crystal; system; functional; remark; result
(111) surface of silicon with every outermost atom terminated by a single hydrogen atom; etch step (*Si)Si(OH)3 + HF(g) → *SiH + SiF(OH)3(g) (HF breaking the last Si-Si back bond), computational cell spanning 1.15 nm² in the surface plane; HSE06-D3(BJ)//r2SCAN+rVV10; its k-points omit Γ, so the gap may be too wide; "calculated initial thin-slab band gap including surface states 1.85 eV; pre-reaction highest occupied energy level of the slab with respect to vacuum -5.28 eV; position of the slab's lowest empty level prior to reaction, with the vacuum level set to zero -3.43 eV; calculated thin-slab band gap including surface states at the transition state 1.86 eV; calculated electronic band gap of the thin slab model at the end of the step, including surface states, with any evolved gas removed 1.85 eV; slab HOMO energy vs. vacuum after reaction, with any gas-phase product removed -5.27 eV"
α-cristobalite SiO2(101) with 4.9 single silanols per nm²; "etch step (*O)2SiF2 + HCOOH(g) → (*O)SiF2(OCHO) + *OH (HCOOH breaking the Si-O back bond; once the site has reacted with 1 HF), 1.63 nm² cell"; HSE06-D3(BJ)//r2SCAN+rVV10; -; "calculated initial thin-slab band gap including surface states 7.72 eV; pre-reaction highest occupied energy level of the slab with respect to vacuum -9.16 eV; position of the slab's lowest empty level prior to reaction, with the vacuum level set to zero -1.44 eV; calculated E_gap (thin slab, incl. surface states, products adsorbed) 7.22 eV"